Simulation summary

single Mo adatom on Mo(110) with 25% of the surface-layer atoms replaced by Au by r²SCAN+rVV10 (remark: the added element's arrangement is assumed) => shortest adatom–Mo bond length at the saddle point of the hop with the lowest activation energy 2.22 Å, perpendicular height at the transition state for the most favourable hop, referenced to the clean surface's highest atom 1.26 Å, Bader charge in the transition state (TS) of the easiest hop 0.20 e, abs(ms) of the adatom from Hirshfeld partitioning, saddle point of the lowest-barrier hop 0.00 μB